First-principles data

amorphous form of InGaZnO4, O atom (bonded to 2 In, 1 Ga and 1 Zn; 2.37 Å from the defect) at an O vacancy holding one H (charge -1; as H on metal; the missing O was bonded to 1 In, 2 Ga and 1 Zn; nearest metals Ga at 2.0 Å, Zn at 2.0 Å, Ga at 2.2 Å, In at 2.4 Å and Zn at 3.3 Å) / LAK on r2SCAN geometries (remark: such values missed their lab check; a learned potential made the glass; it may ionize in a larger cell; metals trap two of the electrons, and in HSE06 such forms are almost never as stable as charge +1) / quadrupole coupling C_Q of ¹⁷O: -4.73 MHz
a-In–Ga–Zn–O with cation ratio In:Ga:Zn = 4:1:1, O atom (bonded to 3 In at 2.09 to 2.17 Å), defect-free, melt-quenched sample 4 / r2SCAN with semicore states (remark: such values missed their lab check; a learned potential made the glass) / quadrupole coupling C_Q of ¹⁷O: -3.64 MHz
a-In–Ga–Zn–O with cation ratio In:Ga:Zn = 3:1:1, O atom (bonded to 4 In; 2.68 Å from the defect) at an O vacancy holding one H (charge +1; as H on metal; the missing O was bonded to 1 In and 3 Zn; nearest metals Zn at 2.0 Å, Zn at 2.1 Å, Zn at 2.4 Å, In at 2.5 Å and In at 3.0 Å) / HSE06 on r2SCAN geometries (remark: such values missed their lab check; a learned potential made the glass) / quadrupole coupling C_Q of ¹⁷O: -2.35 MHz
a-In–Ga–Zn–O with cation ratio In:Ga:Zn = 2:1:1, O atom (bonded to 2 In and 1 Ga; 2.92 Å from the defect) at interstitial H (charge -1; as a hydroxyl; nearest metals Zn at 2.5 Å, Ga at 2.8 Å, In at 2.8 Å, In at 3.0 Å and In at 3.0 Å) / LAK on r2SCAN geometries (remark: such values missed their lab check; a learned potential made the glass; it may ionize in a larger cell; metals trap two of the electrons, and in HSE06 such forms are almost never as stable as charge +1) / quadrupole coupling C_Q of ¹⁷O: 5.21 MHz
amorphous In-Zn oxide (In:Zn = 5:1), O atom (bonded to 3 In and 1 Zn; 2.65 Å from the defect) at an O vacancy holding one H (charge +1; as H on metal; the missing O was bonded to 4 In; nearest metals In at 2.2 Å, In at 2.3 Å, In at 2.5 Å, In at 2.7 Å and Zn at 2.9 Å) / LAK on r2SCAN geometries (remark: such values missed their lab check; a learned potential made the glass) / quadrupole coupling C_Q of ¹⁷O: -1.75 MHz
amorphous indium zinc oxide with an atomic In:Zn ratio of 1:5, O atom (neighbours Zn at 2.00 Å (which has 4 O), Zn at 2.00 Å (3 O), Zn at 2.03 Å (4 O), In at 2.19 Å (6 O); 2.61 Å from the defect) at interstitial H (charge -1; as H on metal; nearest metals Zn at 1.7 Å, Zn at 1.7 Å, In at 2.7 Å, In at 3.0 Å and Zn at 3.0 Å) / HSE06 on r2SCAN geometries (remark: such values missed their lab check; a learned potential made the glass; usually not the lowest form at this charge) / quadrupole coupling C_Q of ¹⁷O: 2.00 MHz / field-gradient asymmetry η: 0.73
amorphous indium gallium oxide with an atomic In:Ga ratio of 3:1, O atom (bonded to 1 In and 2 Ga at 1.85 to 2.03 Å), defect-free, melt-quenched sample 4 / LAK on r2SCAN geometries (remark: such values missed their lab check; a learned potential made the glass) / quadrupole coupling C_Q of ¹⁷O: 5.67 MHz
a-In–Ga–Zn–O with cation ratio In:Ga:Zn = 1:3:6, O atom (bonded to 1 In, 1 Ga and 1 Zn; 3.33 Å from the defect) at an O vacancy (charge 0; the missing O was bonded to 1 In and 2 Zn; nearest metals Zn at 1.6 Å, Zn at 1.7 Å, In at 1.9 Å, Zn at 3.0 Å and Zn at 3.0 Å) / LAK on r2SCAN geometries (remark: such values missed their lab check; a learned potential made the glass) / quadrupole coupling C_Q of ¹⁷O: 4.81 MHz